Formula, Space group, System, Theory, Remark, Result
CeNiB4, I4/mmm, -, DFT (r2SCAN), -, heat of formation -0.61 eV per atom
WMo2Cr, P4/mmm, "(110) face, film thickness 6.5 Å", MS-PBEl, -, density of states within about 0.2 eV of the Fermi energy 0.950 states/eV per atom
HfGe2Si3N8, C2/m, "Ga substituting for Si (6-fold site), 1 in 6", hybrid DFT (HSE06), doubtful: it includes the strain energy of another functional's geometry, substitution energy 3.22 eV
CuCdHgAlSe4, I-4, -, MACE-MPA-0 (machine-learned potential), -, isotropic shear modulus μ (Hill approximation) 17.48 GPa; Hill-averaged Young's modulus 46.82 GPa; C11 63.86 GPa; C12 42.63 GPa; C13 41.99 GPa; C33 57.75 GPa